Calculated properties

r2SCAN molecular dynamics gives the recoil ejection of SiCl from the surface of α-cristobalite SiO2(101) with 4.9 single silanols per nm², then modified (added HCl: 0.6 per nm²) (kick along the outward normal to the group SiCl as a whole, which has 3 Si-O bonds to the surface and whose Si lies 3.51 Å below the highest atom, 1.63 nm² cell at 0 K, one trajectory after a recoil of 41.5 eV) a normal translational energy of SiCl at t = 39.09 fs of 19.72 eV, a normal translational energy of SiCl at t = 45.03 fs of 18.57 eV, a normal translational energy of SiCl at t = 52.24 fs of 17.53 eV, a normal translational energy of SiCl at t = 58.61 fs of 17.00 eV, a normal translational energy of SiCl at t = 66.24 fs of 16.63 eV and a normal translational energy of SiCl at t = 72.92 fs of 16.43 eV.